Simulation summary

Compound, Symmetry, Functional, Result
Zr3GeO8, I-42m, r²SCAN, optical permittivity ε_opt 4.78; wavenumber of the lowest optical phonon at the Γ point 134 cm⁻¹; frequency of the highest optical mode at the Γ point (LO–TO splitting included) 798 cm⁻¹
Ho2MgGeO6, Pmc21, HSE, optical permittivity ε_opt 3.49; wavenumber of the lowest optical phonon at the Γ point 76 cm⁻¹; frequency of the highest optical mode at the Γ point (LO–TO splitting included) 770 cm⁻¹
SrTa2O6 (strontium metatantalate), Pbcn, HSE, optical permittivity ε_opt 3.73; wavenumber of the lowest optical phonon at the Γ point 46 cm⁻¹; frequency of the highest optical mode at the Γ point (LO–TO splitting included) 925 cm⁻¹
La2MoO6, I41/acd, r2SCAN+U, optical permittivity ε_opt 4.21; wavenumber of the lowest optical phonon at the Γ point 50 cm⁻¹; frequency of the highest optical mode at the Γ point (LO–TO splitting included) 917 cm⁻¹
Mg2Te3O8, C2/c, r²SCAN, optical permittivity ε_opt 3.69; wavenumber of the lowest optical phonon at the Γ point 64 cm⁻¹; frequency of the highest optical mode at the Γ point (LO–TO splitting included) 795 cm⁻¹
YHfTaO6, Pna21, HSE, optical permittivity ε_opt 4.17; wavenumber of the lowest optical phonon at the Γ point 55 cm⁻¹; frequency of the highest optical mode at the Γ point (LO–TO splitting included) 849 cm⁻¹
claudetite II (arsenic trioxide), -, r²SCAN, optical permittivity ε_opt 3.57; wavenumber of the lowest optical phonon at the Γ point 26 cm⁻¹; frequency of the highest optical mode at the Γ point (LO–TO splitting included) 852 cm⁻¹
Y2BiScO6, R-3, r²SCAN, optical permittivity ε_opt 4.68; wavenumber of the lowest optical phonon at the Γ point 60 cm⁻¹; frequency of the highest optical mode at the Γ point (LO–TO splitting included) 618 cm⁻¹
PbBi6O4(PO4)4, P-1, HSE, optical permittivity ε_opt 4.07; wavenumber of the lowest optical phonon at the Γ point 29 cm⁻¹; frequency of the highest optical mode at the Γ point (LO–TO splitting included) 1137 cm⁻¹
NiHf(BO3)2, R-3, "HSE06, on the structure from r2SCAN+U", optical permittivity ε_opt 3.54
Zn10Ti19O48, C2, HSE, optical permittivity ε_opt 4.53; wavenumber of the lowest optical phonon at the Γ point 54 cm⁻¹; frequency of the highest optical mode at the Γ point (LO–TO splitting included) 855 cm⁻¹
GaTaO4 (gallium tantalate), C2/m, HSE, optical permittivity ε_opt 3.74; wavenumber of the lowest optical phonon at the Γ point 88 cm⁻¹; frequency of the highest optical mode at the Γ point (LO–TO splitting included) 1045 cm⁻¹